the reaction AlH3Cl* → AlH2Cl* + H* on Al-terminated RuAl(100) by harmonic transition-state theory on r2SCAN+rVV10//rev-vdW-DF2 (remark: the same calculation in rev-vdW-DF2 missed its lab check on barriers) → log10 k_fwd (s⁻¹) at 200 °C 2.5, log10 k_fwd (s⁻¹) at 300 °C 4.5, log10 k_fwd (s⁻¹) at 400 °C 5.9, log10 of the reverse reaction rate per site in s⁻¹ at unit coverages and 300 °C 9.5
SiF3CH3* dissociation to CH3* + SiF3* on NiSi2(111)-Si by harmonic transition-state theory on r2SCAN+rVV10//rev-vdW-DF2 (remark: the same calculation in rev-vdW-DF2 missed its lab check on barriers) → log10 k_fwd (s⁻¹) at 200 °C -7.5, log10 k_fwd (s⁻¹) at 300 °C -4.2, log10 k_fwd (s⁻¹) at 400 °C -1.8, log10 of the reverse reaction rate per site in s⁻¹ at unit coverages and 300 °C -9.6, log10 of the reactive sticking probability at 300 °C -17.3
CF3C(O)CC(CF3)O* → CC(CF3)O* + CF3CO* on Ru(0001) by harmonic transition-state theory on rev-vdW-DF2 (remark: this method missed its lab check on barriers) → log10 k_fwd (s⁻¹) at 200 °C 6.1, log10 k_fwd (s⁻¹) at 300 °C 7.3, log10 k_fwd (s⁻¹) at 400 °C 8.1, log10 of the reverse reaction rate per site in s⁻¹ at unit coverages and 300 °C 5.2
H2* → 2 H* on F-precovered Mo(110) (7.1 F/nm²), 1.12 nm² cell by harmonic transition-state theory on rev-vdW-DF2 (remark: this method missed its lab check on clean surfaces' barriers; the layer rearranges into a higher form than its reference, and a lower one may exist; the saddle has no imaginary mode on a rigid slab; the saddle is mainly another motion than the bond's breaking) → log10 k_fwd (s⁻¹) at 200 °C 12.0, log10 k_fwd (s⁻¹) at 300 °C 12.2, log10 k_fwd (s⁻¹) at 400 °C 12.3
the reaction MoH* + H* → Mo* + H2* on Si-terminated Mo3Si(110) by harmonic transition-state theory on rev-vdW-DF2 (remark: this method missed its lab check on barriers; the saddle is only one stage's, and another may be higher; DFT didn't follow the whole path) → log₁₀(k_1/s⁻¹), forward step, per site with θ = 1 for each adsorbed reactant, T = 200 °C 4.0, log₁₀(k_1/s⁻¹), forward step, per site with θ = 1 for each adsorbed reactant, T = 300 °C 5.7, log₁₀(k_1/s⁻¹), forward step, per site with θ = 1 for each adsorbed reactant, T = 400 °C 6.9, log10 of the reverse reaction rate per site in s⁻¹ at unit coverages and 300 °C 6.3
surface reaction RhF(ads) + H(ads) → Rh(ads) + HF(ads) on Rh(111) by harmonic transition-state theory on r2SCAN+rVV10//rev-vdW-DF2 (remark: the same calculation in rev-vdW-DF2 missed its lab check on barriers; the saddle is only one stage's, and another may be higher; DFT didn't follow the whole path; the slab's lower magnetic state isn't used) → log₁₀(k_1/s⁻¹), forward step, per site with θ = 1 for each adsorbed reactant, T = 200 °C 1.5, log₁₀(k_1/s⁻¹), forward step, per site with θ = 1 for each adsorbed reactant, T = 300 °C 3.5, log₁₀(k_1/s⁻¹), forward step, per site with θ = 1 for each adsorbed reactant, T = 400 °C 4.9, log10 of the reverse reaction rate per site in s⁻¹ at unit coverages and 300 °C 11.1
the reaction CCN* → CN* + C* on Si-terminated tetragonal MoSi2(112) by harmonic transition-state theory on RPBE//rev-vdW-DF2 → log10 k_fwd (s⁻¹) at 200 °C -5.5, log10 k_fwd (s⁻¹) at 300 °C -2.2, log10 k_fwd (s⁻¹) at 400 °C 0.2
the reaction Ni(acac)* + H* → Ni* + Hacac* on Al/Ni-terminated NiAl(110), Hacac: acetylacetone (enol), acac: acetylacetonate by harmonic transition-state theory on RPBE//rev-vdW-DF2 (remark: the saddle is only one stage's, and another may be higher; DFT didn't follow the whole path) → log₁₀(k_1/s⁻¹), forward step, per site with θ = 1 for each adsorbed reactant, T = 200 °C -9.9, log₁₀(k_1/s⁻¹), forward step, per site with θ = 1 for each adsorbed reactant, T = 300 °C -6.3, log₁₀(k_1/s⁻¹), forward step, per site with θ = 1 for each adsorbed reactant, T = 400 °C -3.7, log10 of the reverse reaction rate per site in s⁻¹ at unit coverages and 300 °C 13.1
CH3CH2CH3* dissociation into CH3CHCH3* and H* on the Si-terminated C49-TiSi2(021) surface (a < c < b) by harmonic transition-state theory on r2SCAN+rVV10//rev-vdW-DF2 (remark: the same calculation in rev-vdW-DF2 missed its lab check on barriers) → log10 k_fwd (s⁻¹) at 200 °C -1.3, log10 k_fwd (s⁻¹) at 300 °C 1.0, log10 k_fwd (s⁻¹) at 400 °C 2.7, log10 of the reverse reaction rate per site in s⁻¹ at unit coverages and 300 °C -2.7, log10 of the reactive sticking probability at 300 °C -11.7
CH2NH2(ads) → CH2NH(ads) + H(ads) on Al-terminated Al3Ti(110) by harmonic transition-state theory on rev-vdW-DF2 (remark: this method missed its lab check on barriers) → log10 k_fwd (s⁻¹) at 200 °C 4.0, log10 k_fwd (s⁻¹) at 300 °C 5.5, log10 k_fwd (s⁻¹) at 400 °C 6.6, log10 of the reverse reaction rate per site in s⁻¹ at unit coverages and 300 °C 5.9
COOH(ads) → CO2(ads) + H(ads) on Si-terminated NbSi2(10-12) by harmonic transition-state theory on RPBE//rev-vdW-DF2 → log10 k_fwd (s⁻¹) at 200 °C 6.2, log10 k_fwd (s⁻¹) at 300 °C 7.4, log10 k_fwd (s⁻¹) at 400 °C 8.2
CH3OH* → CH3* + OH* on Co(0001) by harmonic transition-state theory on rev-vdW-DF2 (remark: this method missed its lab check on barriers; the path may rise further; a lower path, on which other bonds change too, may exist; only an estimate, as no saddle converged) → log10 k_fwd (s⁻¹) at 200 °C 3.1, log10 k_fwd (s⁻¹) at 300 °C 4.6, log10 k_fwd (s⁻¹) at 400 °C 5.6, log10 of the reverse reaction rate per site in s⁻¹ at unit coverages and 300 °C -3.9, log10 of the reactive sticking probability at 300 °C -6.7